DFT results

1. rhombohedral PdRuSi4 (R-3m), -0.5% biaxial strain in the (0001) plane: PBE computed electronic band gap 0.00 eV
2. monoclinic HfO6SiSn (P2), +1.5% uniaxial strain along [010]: HSE06@PBE computed electronic band gap 5.34 eV
3. orthorhombic O3PbZr (Amm2), -3% biaxial strain in the (001) plane: PBEsol computed electronic band gap 2.63 eV
4. orthorhombic InNbO4 (Pnna), on the lattice of BiNbO4: HSE06@PBE computed electronic band gap 2.76 eV
5. SnIn2S2Te2 (I-4m2): r2SCAN computed electronic band gap 0.00 eV
6. CuAu-ordered GaInP2, +2% biaxial strain in the (001) plane: PBE computed electronic band gap 0.67 eV; vs experiment: unstrained Ga0.5In0.5P (alloy, F-43m): band gap = 1.9 eV (298 K, direct, random alloy (disordered Ga/In))
7. orthorhombic O4SiSn (Cmmm): HSE06 computed electronic band gap 4.00 eV
8. CdHgS2 (P3m1): HSE06@PBE computed electronic band gap 1.11 eV
9. cubic Cs2F6Si (Fm-3m), +2% uniaxial strain along [111]: GW (G0W0 from PBEsol) computed electronic band gap 11.06 eV
10. orthorhombic AgOScSe (Pmm2), at 2 GPa: PBE+D3(BJ) computed electronic band gap 0.00 eV
11. trigonal SiSn (P3m1): PBEsol computed electronic band gap 0.00 eV
12. orthorhombic Ge9Si (Imm2): GFN1-xTB (tight binding) (remark: doubtful: the gap is so narrow that the bands may be crossed or inverted) computed electronic band gap 0.09 eV